{"formula": "ordered Ba₂Si₀.₅Ge₀.₅", "sg": "R-3m, No. 166", "case": "(11-20) surface, 8.3-Å-thick slab", "xc": "r2SCAN", "surface energy per unit area [J/m²]": 0.52}
{"formula": "In₂Sn", "sg": "C2/m, No. 12", "case": "(110) surface, 8.4-Å-thick slab", "xc": "SevenNet-0 (machine-learned potential)", "surface energy per unit area [J/m²]": 0.24}
{"formula": "NiAgCu4Al2", "sg": "R3m", "case": "(11-20) surface, 10.3 Å film", "xc": "SevenNet-0 (machine-learned potential)", "surface energy per unit area [J/m²]": 1.11}
{"formula": "RuNi5", "sg": "Pmmn", "case": "(010) surface, 11.2 Å film", "xc": "r2SCAN", "surface energy per unit area [J/m²]": 2.40}
{"formula": "BaCoRhGe2", "sg": "I-4m2", "case": "(100) surface, 6.1 Å film", "xc": "optPBE-vdW", "remark": "doubtful: it includes the strain energy of another functional's geometry", "surface energy per unit area [J/m²]": 1.19}
{"formula": "Nb₅CrMn₄", "sg": "P4/mmm, No. 123", "case": "(110) surface, 8.6-Å-thick slab", "xc": "HSEsol", "remark": "doubtful: it includes the strain energy of another functional's geometry", "surface energy per unit area [J/m²]": 1.73}
{"formula": "CdZnTe2", "sg": "Pmc21", "case": "(110) surface, 7.7 Å film", "xc": "PET-OMAD-S (machine-learned potential)", "surface energy per unit area [J/m²]": 0.24}
{"formula": "Pt₂Si₃", "sg": "P6₃/mmc, No. 194", "case": "(10-10) surface, 13.5-Å-thick slab", "xc": "r2SCAN", "surface energy per unit area [J/m²]": 1.89}
{"formula": "Ti₂RuRh", "sg": "Fm-3m, No. 225", "case": "(110) surface, 4.3-Å-thick slab", "xc": "HSE06", "remark": "doubtful: it includes the strain energy of another functional's geometry", "surface energy per unit area [J/m²]": 2.14}
{"formula": "HfTi₂O", "sg": "Cmmm, No. 65", "case": "(100) surface, 11.4-Å-thick slab", "xc": "r2SCAN+D3(BJ)", "surface energy per unit area [J/m²]": 2.40}
{"formula": "CuSn₄", "sg": "P4/nbm, No. 125", "case": "(100) surface, 9.4-Å-thick slab", "xc": "PET-OMat-S (machine-learned potential)", "surface energy per unit area [J/m²]": 0.50}
{"formula": "CrCo₄", "sg": "I4/m, No. 87", "case": "(110) surface, 3.9-Å-thick slab", "xc": "MEAM (force field)", "surface energy per unit area [J/m²]": 2.16}
{"formula": "MgPbSe2", "sg": "C2/m", "case": "(100) surface, 10.1 Å film", "xc": "r2SCAN", "surface energy per unit area [J/m²]": 0.70}
{"formula": "NbAu", "sg": "P4/mmm", "case": "(110) surface, 8.0 Å film", "xc": "r2SCAN", "surface energy per unit area [J/m²]": 1.85}
{"formula": "SrSn₄", "sg": "Cmcm, No. 63", "case": "(110) surface, 9.1-Å-thick slab", "xc": "r2SCAN", "surface energy per unit area [J/m²]": 0.46}
{"formula": "KNaHg₂Br₆", "sg": "R-3, No. 148", "case": "(11-20) surface, 14.2-Å-thick slab", "xc": "r2SCAN", "remark": "doubtful: the cells may differ in a second way, such as a distortion that only some of them made, so their differences needn't come from the stated change", "surface energy per unit area [J/m²]": 0.09}